At the r2SCAN+rVV10 level, interstitial Co in MgZnSe2 (space group P-4m2) (an ordered alloy) shows a distance from the Co atom to its nearest neighbour, Se (charge +2) of 2.42 Å, a distance from the Co atom to its nearest neighbour, Se (charge +1) of 2.29 Å and a distance from the Co atom to its nearest neighbour, Se (charge 0) of 2.30 Å.